DFT results

r2SCAN meta-GGA run on amorphous In-Ga-O with In:Ga = 1:1, O atom (bonded to 2 In and 2 Ga; 3.31 Å from the defect) at an O vacancy holding two H (charge 0; as two H on metals; the missing O was bonded to 1 In and 2 Ga; nearest metals Ga at 1.9 Å, Ga at 2.0 Å, In at 2.2 Å, In at 3.2 Å and Ga at 3.2 Å) (remark: such values missed their lab check; a learned potential made the glass) finished: quadrupole coupling C_Q of ¹⁷O = -3.30 MHz, field-gradient asymmetry η = 0.41